{"formula": "Mg2LiInS4", "sg": "#121", "xc": "DFT (PBEsol)", "formation enthalpy [eV per atom]": -1.19}
{"formula": "BaPt4Mg", "sg": "#216", "xc": "DFT (PBEsol)", "formation enthalpy [eV per atom]": -0.58}